Computed values

rhodium (100) surface with adsorbed CH$_{3}$C, supercell area of 1.16 nm² by rev-vdW-DF2 -> mean formation energy per adsorbate (0.9 per nm², against CH4(g) and H2(g)) 0.75 eV, mean formation energy per adsorbate (3.4 per nm², against CH4(g) and H2(g)) 0.77 eV, mean formation energy per adsorbate (5.2 per nm², against CH4(g) and H2(g)) 0.81 eV, mean formation energy per adsorbate (6.9 per nm², against CH4(g) and H2(g)) 0.85 eV, mean formation energy per adsorbate (7.7 per nm², against CH4(g) and H2(g)) 1.02 eV, mean formation energy per adsorbate (8.6 per nm², against CH4(g) and H2(g)) 1.18 eV
on W(110), the step W((CH$_{3}$)$_{3}$CN)(a) → W(a) + (CH$_{3}$)$_{3}$CN(a) by harmonic transition-state theory on r2SCAN+rVV10//rev-vdW-DF2 (remark: the same calculation in rev-vdW-DF2 missed its lab check on barriers) -> log10 of the backward rate constant in s⁻¹ (300 °C, per site at unit coverages) 2.9
Cl_i in a-In-Ga-O (In:Ga = 1:5), average over sites by HSE06 hybrid DFT (remark: a learned potential made the glass; not checked against measurements; a lower hop is often missed; one hop doesn't show how mobile it is) -> lowest single-hop barrier (charge -1, Cl moves to another place) 1.27 eV
reaction Ni(dmap)2* → Ni(dmap)* + dmap* on Ni/Si-terminated NiSi(111) precovered with 10.4 O per nm², 1.54 nm² cell, dmap: 1-dimethylamino-2-propoxide by rev-vdW-DF2 (remark: the layer has a lower arrangement that the search missed; the barrier may be far too high, as the path may not begin at the reactant's lowest pose; the surface itself rearranges; counts from the reactant's rearranged layer; the top may be too high, as its layer is in a higher form than the reactant's; may include a further rebuilding of the surface; a lower path may have been missed) -> Ni-O distance in the transition state (breaking bond) 2.09 Å, magnitude of the transition state's imaginary frequency (rigid slab) 78 cm-1, net Bader charge on the adsorbate in the transition state -0.79 e, zero-point correction to the forward barrier -0.04 eV
polar orthorhombic (Pca21) Hf0.5Zr0.5O2 with Ca on 3.12% of the cation sites and W on 3.12% of the cation sites, stress-free, one quasi-random Hf15Zr15CaWO64 cell, single domain, axis 1 the long one and 3 along the polarization as counted from fluorite by r2SCAN meta-GGA (remark: not checked against measurements) -> piezoelectric constant e33 -1.54 C/m², piezoelectric constant e31 -2.48 C/m², piezoelectric constant e32 -1.79 C/m², piezoelectric constant e15 -0.38 C/m², piezoelectric constant e24 0.66 C/m²
a-Si$_{2}$N$_{2}$O (1.7 NH$_{2}$ nm⁻², 3.4 OH nm⁻², 3.4 NH nm⁻²), etch step (*NH)2(*O)Si(OH) + HF(g) + HF(g) → (*NH)2SiF(OH) + *OH + HF(g) (HF breaking the Si-O back bond, with a second HF as the proton's relay), attack on the 1.66 Å bond of the Si with pre-reaction bonds to O (1.62, 1.66 Å) and N (1.70, 1.73 Å), in a cell of 1.18 nm² by HSE06-D3(BJ)//r2SCAN+rVV10 (remark: not checked against measurements; its edge-sharing tetrahedra may be unusually reactive; one patch of a glass that a learned potential made; one site of one small amorphous model; the surface is metastable, as it has a lower form) -> reaction energy (from the separated reactants to the separated products) -0.64 eV, reaction energy (from the separated reactants to the adsorbed products, before desorption) -0.98 eV, desorption energy of the gaseous product 0.34 eV
amorphous gallium-zinc oxide (2:1 Ga:Zn), Ga atom (neighbours O at 1.82, 1.84 and 1.91 Å; H at 1.60 Å; nearest metal Ga at 2.68 Å; 1.6 Å from the defect) at an O vacancy with two H 3.4 and 5.8 Å away (charge +2; as one H on metal and a hydroxyl; the missing O was bonded to 2 Ga and 1 Zn; the metals nearest to the vacant site are Ga at 1.7 Å, Ga at 2.0 Å, Zn at 2.2 Å, Ga at 3.3 Å and Zn at 3.4 Å) by r2SCAN ΔSCF (remark: not checked against measurements; a learned potential made the glass; includes a lasting rearrangement of the glass; without the cell's charged background, about 0.2 eV higher per unit of positive charge) -> core-level Ga 2p binding-energy shift (relative to its element's mean in the defect-free film) 0.09 eV
inward diffusion of S at the ferromagnetic Ni(100) surface, 1.8 S atoms/nm², from its most stable site on the surface to that 2.15 to 4.3 Å deep by rev-vdW-DF2 (remark: not checked against measurements; the saddle leads to a state with a displaced host atom) -> overall barrier (without zero-point energy) 4.07 eV